We ran r2SCAN meta-GGA on Zn2GeSe4 (I-42m) and found that its hydrostatic piezoelectric coefficient d_h is 0.0 pC/N, its highest piezoelectric charge constant in shear is 3.7 pC/N and its k²_max (thickness-shear mode) is 0.2 %.